Calculated properties

DFT-PBEsol predicts that the (100) surface of MgPtPd4 (Cmmm) (5.9 Å film) has an E<sub>vac</sub> − E<sub>F</sub> of 4.89 eV. r2SCAN+SOC gives a (001)-oriented surface of ScHfAg (Pnma, No. 62) (18.1-Å-thick slab) an E<sub>vac</sub> − E<sub>F</sub> of 3.80 eV.